DFT results

the second transition state in the aqueous cleavage of the Si-Cl bond of Si(OSiH3)2(OH)-Cl (a cluster model of SiO2 with leftover Cl) by HF (3 further explicit waters, etchant at 1 mol/L, associative path; at this point: Si-Cl breaks) was studied in B3LYP-D4/C-PCM, where its Si-Cl distance (bond to the leaving group) equals 2.600 Å and its magnitude of the imaginary frequency equals 42 cm-1. the gas-phase ligand-exchange reaction SiH₂I₂ + SiH₂Cl₂ → SiHClI₂ + SiH₃Cl was studied in ωB97X-D3(BJ), where its Si-Cl distance (new bond in the first product) equals 2.03 Å, its Si-Cl Mayer bond order (new bond in the first product) equals 1.21, its Hirshfeld charge on the Si in the first product equals 0.25 e, its Si-H distance (new bond in the second product) equals 1.48 Å, its Si-H Mayer bond order (new bond in the second product) equals 0.95 and its Hirshfeld charge on the Si in the second product equals 0.34 e. the second transition state in the aqueous cleavage of the Si-Cl bond of SiCl3-Cl by water (helped by HF) (3 further explicit waters, etchant at 1 mol/L, associative path; at this point: Si-O forms) was studied in B3LYP-D4/C-PCM, where its Si-Cl distance (bond to the leaving group) equals 2.173 Å, its magnitude of the imaginary frequency equals 39 cm-1, its Si-O distance (forming bond) equals 3.017 Å and its angle between the forming bond and the bond to the leaving group equals 77 degrees. Within ωB97X-D3(BJ), the transition state of the gas-phase reaction HfCpCl3 + cyclo[OSiH2OSiH2OSiH2OSiH2] → Hf(OSiH2OSiH2OSiH2OSiH2Cl)CpCl2 (singlet path; second reactant: a molecular model of a siloxane ring of four Si; surface modeled: silica) is found to have a Si-Cl distance (forming bond) of 2.23 Å and a Si-Cl Mayer bond order (forming bond) of 0.77. Within B3LYP-D4/C-PCM, the intermediate in the aqueous cleavage of the Si-Cl bond of SiCl3-Cl by F⁻ (3 further explicit waters, etchant at 1 mol/L, associative path; at this point: adduct) is found to have a Si-Cl distance (bond to the leaving group) of 2.114 Å, a Si-F distance (new bond) of 1.689 Å and an angle between the new bond and the bond to the leaving group of 89 degrees. the first intermediate in the aqueous cleavage of the Si-Cl bond of SiCl2(OH)-Cl by acid hydrolysis with H3O⁺ (3 further explicit waters, etchant at 1 mol/L, associative path; at this point: adduct) was studied in B3LYP-D4/C-PCM, where its Si-Cl distance (bond to the leaving group) equals 2.094 Å. the product complex that precedes separation into SiCl₂(CH₃)(CH₂CH₂CH₃) and SiCl(OSiH₃)₃ in the vapor-phase SiCl₃(CH₂CH₂CH₃) + Si(CH₃)(OSiH₃)₃ reaction (singlet; second reactant: a molecular model of a methyl; surface modeled: a low-k organosilicate) was studied in ωB97X-D3(BJ), where its Si-Cl distance (bond that the reaction breaks) equals 4.17 Å, its Si-Cl Mayer bond order (bond that the reaction breaks) equals 0.00, its Si-C distance (bond that the reaction breaks) equals 4.42 Å, its Si-C Mayer bond order (bond that the reaction breaks) equals 0.00, its Si-C distance (bond that the reaction forms) equals 1.85 Å and its Si-C Mayer bond order (bond that the reaction forms) equals 1.19. Within ωB97X-D3(BJ), the gas-phase reaction SiCl(CH3)3 + Si(OOH)(OSiH3)3 → Si(CH3)3(OOSi(OSiH3)3) + HCl (second reactant: a molecular model of a hydroperoxide; surface modeled: silica) is found to have a Si-Cl distance (reacting bond in the first reactant) of 2.08 Å, a Si-Cl Mayer bond order (reacting bond in the first reactant) of 1.09, a Hirshfeld charge on the Si in the first reactant of 0.39 e, a H-O distance (reacting bond in the second reactant) of 0.97 Å and a H-O Mayer bond order (reacting bond in the second reactant) of 0.96. TS(SiH₂Cl₂ + H → SiH₂Cl + HCl, gas-phase abstraction) (on the doublet surface) was studied in ωB97X-D3(BJ), where its Si-Cl distance (breaking bond) equals 2.97 Å, its Si-Cl Mayer bond order (breaking bond) equals 0.25, its H-Cl distance (forming bond) equals 1.66 Å and its H-Cl Mayer bond order (forming bond) equals 0.38. the gas-phase silylation SiCl(CH3)3 + SiH4 → CH3Si(CH3)2SiH3 + HCl was studied in ωB97X-D3(BJ), where its Si-Cl distance (reacting bond in the first reactant) equals 2.08 Å, its Si-Cl Mayer bond order (reacting bond in the first reactant) equals 1.09, its Hirshfeld charge on the Si in the first reactant equals 0.39 e, its H-Si distance (reacting bond in the second reactant) equals 1.48 Å and its H-Si Mayer bond order (reacting bond in the second reactant) equals 0.96. the reactant-complex minimum on the gas-phase potential energy surface for the oxidative addition RhCl(CO) + SiH₂Cl₂ → Rh(SiH₂Cl)Cl₂(CO) (triplet state) was studied in ωB97X-D3(BJ), where its Si-Cl distance (bond that the reaction breaks) equals 2.06 Å, its Si-Cl Mayer bond order (bond that the reaction breaks) equals 1.06, its Rh-Si distance (bond that the reaction forms) equals 3.22 Å, its Rh-Si Mayer bond order (bond that the reaction forms) equals 0.03, its Rh-Cl distance (bond that the reaction forms) equals 2.76 Å and its Rh-Cl Mayer bond order (bond that the reaction forms) equals 0.22. Within ωB97X-D3(BJ), the product complex of the gas-phase ligand exchange SiHCl3 + Al(N(CH3)2)3 → SiHCl2N(CH3)2 + Al(N(CH3)2)2Cl (spin-zero state) is found to have a Si-Cl distance (bond that the reaction breaks) of 4.04 Å, a Si-Cl Mayer bond order (bond that the reaction breaks) of 0.00, a Al-N distance (bond that the reaction breaks) of 1.97 Å, a Al-N Mayer bond order (bond that the reaction breaks) of 0.63, a Si-N distance (bond that the reaction forms) of 1.85 Å and a Si-N Mayer bond order (bond that the reaction forms) of 0.83. the gas-phase insertion SiCl4 + SiH2 → SiH2ClSiCl3 was studied in ωB97X-D3(BJ), where its Si-Cl distance (broken bond, in the product) equals 3.51 Å, its Si-Cl Mayer bond order (broken bond, in the product) equals 0.02, its Si-Si distance (new bond in the product) equals 2.32 Å, its Si-Si Mayer bond order (new bond in the product) equals 0.91, its Si-Cl distance (new bond in the product) equals 2.05 Å and its Si-Cl Mayer bond order (new bond in the product) equals 1.15. the transition structure for the gas-phase addition of MoCl₅ to the OSiH₂OSiH₂OSiH₂OSiH₂ ring to form Mo(OSiH₂OSiH₂OSiH₂OSiH₂Cl)Cl₄ (doublet path; second reactant: a molecular model of a siloxane ring of four Si; surface modeled: silica) was studied in ωB97X-D3(BJ), where its Si-Cl distance (forming bond) equals 2.28 Å and its Si-Cl Mayer bond order (forming bond) equals 0.69. Within ωB97X-D3(BJ), the transition state of the gas-phase reaction SiCl(CH3)3 + cyclo[CH2SiH2CH2SiH2] → Si(CH3)3(CH2SiH2CH2SiH2Cl) (singlet path; second reactant: a molecular model of a carbosilane ring of two Si; surface modeled: a low-k organosilicate) (remark: another of the model's groups binds in the highest saddle, which may lie too low) is found to have a Si-Cl distance (breaking bond) of 2.55 Å, a Si-Cl Mayer bond order (breaking bond) of 0.52, a Si-C distance (breaking bond) of 1.95 Å, a Si-C Mayer bond order (breaking bond) of 0.82, a Si-C distance (forming bond) of 2.21 Å and a Si-C Mayer bond order (forming bond) of 0.51. the second intermediate in the aqueous cleavage of the Si-Cl bond of SiCl3-Cl by water (helped by HF) (3 further explicit waters, etchant at 1 mol/L, associative path; at this point: adduct) was studied in B3LYP-D4/C-PCM, where its Si-Cl distance (bond to the leaving group) equals 2.237 Å. the protonolysis reaction SiH₃CH₃(g) + HCl(g) → SiH₃Cl(g) + CH₄(g) was studied in ωB97X-D3(BJ), where its Si-Cl distance (new bond in the first product) equals 2.05 Å, its Si-Cl Mayer bond order (new bond in the first product) equals 1.13, its Hirshfeld charge on the Si in the first product equals 0.34 e, its H-C distance (new bond in the second product) equals 1.10 Å and its H-C Mayer bond order (new bond in the second product) equals 1.00. Within ωB97X-D3(BJ), the precursor complex in the gas-phase ligand metathesis of RhCl(PF₃)₂ with Si₂H₆ giving RhH(PF₃)₂ and SiH₃SiH₂Cl (spin-zero state) is found to have a Si-Cl distance (bond that the reaction forms) of 3.28 Å and a Si-Cl Mayer bond order (bond that the reaction forms) of 0.04. the transition structure for the gas-phase addition of SiCl₃(CH₂CH₂CH₃) to the OSiH₂OSiH₂ ring to form SiCl₂(CH₂CH₂CH₃)(OSiH₂OSiH₂Cl) (singlet path; second reactant: a molecular model of a siloxane ring of two Si; surface modeled: silica) was studied in ωB97X-D3(BJ), where its Si-Cl distance (forming bond) equals 3.19 Å and its Si-Cl Mayer bond order (forming bond) equals 0.08. Within ωB97X-D3(BJ), PtCl₂(CO)₂ + SiH₂Cl₂ → Pt(SiH₂Cl)Cl₃(CO)₂ (gas phase, oxidative addition) is found to have a Si-Cl distance (broken bond, in the product) of 3.28 Å, a Si-Cl Mayer bond order (broken bond, in the product) of 0.06, a Pt-Si distance (new bond in the product) of 2.35 Å, a Pt-Si Mayer bond order (new bond in the product) of 0.73, a Pt-Cl distance (new bond in the product) of 2.31 Å and a Pt-Cl Mayer bond order (new bond in the product) of 0.80. the gas-phase ligand-exchange reaction SiCl(CH₃)₃ + Si₂H₆ → SiH(CH₃)₃ + SiH₃SiH₂Cl was studied in ωB97X-D3(BJ), where its Si-Cl distance (reacting bond in the first reactant) equals 2.08 Å, its Si-Cl Mayer bond order (reacting bond in the first reactant) equals 1.09, its Hirshfeld charge on the Si in the first reactant equals 0.39 e, its Si-H distance (reacting bond in the second reactant) equals 1.49 Å, its Si-H Mayer bond order (reacting bond in the second reactant) equals 0.95 and its Hirshfeld charge on the Si at the reaction site in the second reactant equals 0.2 e. Within ωB97X-D3(BJ), the gas-phase ligand-exchange reaction SiBr₄ + Al(CH₃)₂Cl → SiBr₃Cl + Al(CH₃)₂Br is found to have a Si-Cl distance (new bond in the first product) of 2.02 Å, a Si-Cl Mayer bond order (new bond in the first product) of 1.26, a Hirshfeld charge on the Si in the first product of 0.28 e, a Al-Br distance (new bond in the second product) of 2.27 Å, a Al-Br Mayer bond order (new bond in the second product) of 1.12 and a Hirshfeld charge on the Al in the second product of 0.55 e. the gas-phase reaction SiCl3(CH2CH2CH3) + Si(OSiH3)3 → SiCl2(CH2CH2CH3) + SiCl(OSiH3)3 (second reactant: a molecular model of an E′ centre, which is a threefold Si with an unpaired electron; surface modeled: silica) was studied in ωB97X-D3(BJ), where its Si-Cl distance (reacting bond in the first reactant) equals 2.04 Å, its Si-Cl Mayer bond order (reacting bond in the first reactant) equals 1.20 and its Hirshfeld charge on the Si in the first reactant equals 0.36 e. gaseous SiCl2(py)⁻ (doublet, anion of: dichloro(pyridine)silicon) was studied in ωB97X-D3(BJ), where its Si-Cl distance (center to ligand) equals 2.196 Å, its Si-N distance equals 1.829 Å, its Cl-Si-Cl angle equals 96 degrees and its Cl-Si-N angle equals 97 degrees. the VOCl₃ + Si₂H₆ → VO(SiH₃)Cl₂ + SiH₃Cl silylation transition state in the gas phase (singlet PES) was studied in ωB97X-D3(BJ), where its Si-Cl distance (forming bond) equals 2.31 Å and its Si-Cl Mayer bond order (forming bond) equals 0.66. Within ωB97X-D3(BJ), the gas-phase ligand exchange SiCl4 + SiH4 → SiHCl3 + SiH3Cl is found to have a Si-Cl distance (reacting bond in the first reactant) of 2.02 Å, a Si-Cl Mayer bond order (reacting bond in the first reactant) of 1.25, a Hirshfeld charge on the Si in the first reactant of 0.34 e, a Si-H distance (reacting bond in the second reactant) of 1.48 Å, a Si-H Mayer bond order (reacting bond in the second reactant) of 0.96 and a Hirshfeld charge on the Si in the second reactant of 0.29 e. Within ωB97X-D3(BJ), the reactant-side complex on the gas-phase pathway from MoOCl₄ + cyclo[OSiH₂OSiH₂] to MoO(OSiH₂OSiH₂Cl)Cl₃ (singlet; second reactant: a molecular model of a siloxane ring of two Si; surface modeled: silica) is found to have a Si-Cl distance (bond that the reaction forms) of 3.22 Å and a Si-Cl Mayer bond order (bond that the reaction forms) of 0.06. Within ωB97X-D3(BJ), the gas-phase oxidative addition Rh(acac) + SiH2Cl2 → Rh(SiH2Cl)(acac)Cl (acac: acetylacetonate) is found to have a Si-Cl distance (reacting bond in the second reactant) of 2.04 Å, a Si-Cl Mayer bond order (reacting bond in the second reactant) of 1.18 and a Hirshfeld charge on the Si in the second reactant of 0.35 e. the transition state of the gas-phase ligand exchange SiCl4 + SiH3N(CH3)2 → SiCl3N(CH3)2 + SiH3Cl (singlet path) was studied in ωB97X-D3(BJ), where its Si-Cl distance (forming bond) equals 2.33 Å and its Si-Cl Mayer bond order (forming bond) equals 0.64. gaseous SiClBrI2 (name: bromochlorodiiodosilane) was studied in ωB97X-D3(BJ), where its Si-Cl distance equals 2.028 Å, its Si-Br distance equals 2.187 Å, its Si-I distance (center to ligand) equals 2.391 Å, its Br-Si-Cl angle equals 109 degrees, its Br-Si-I angle equals 110 degrees and its Cl-Si-I angle equals 109 degrees. Within PBE0-D3(BJ), gaseous SiCl3 is found to have a Si-Cl distance (centre to ligand) of 2.043 Å, an intrinsic atomic orbital charge on the central Si of 0.83 e and a Bader charge on the central Si of 2.20 e. Within ωB97X-D3(BJ), the gas-phase transition state leading from TiCl₄ + Si(CH₃)(OSiH₃)₃ to Ti(CH₃)Cl₃ + SiCl(OSiH₃)₃ (singlet path; second reactant: a molecular model of a methyl; surface modeled: a low-k organosilicate) (remark: another of the model's groups binds in the highest saddle, which may lie too low) is found to have a Si-Cl distance (forming bond) of 2.15 Å and a Si-Cl Mayer bond order (forming bond) of 0.86.